Q: What does PET-OMat-S (machine-learned potential) give for ordered Mo₀.₅W₀.₅Co₄Pt (space group Pmn2₁, No. 31) (superlattice, 2/2 stacking)?
A: The bulk modulus is 170 GPa.

Task: estimate the r²SCAN+D3(BJ) result for ordered Y₂Al₀.₅Ga₀.₅Sn₂ (space group Pmmn, No. 59) (superlattice, 2/2 stacking).
Answer: density of states within about 0.4 eV of the Fermi level 0.448 states/eV per atom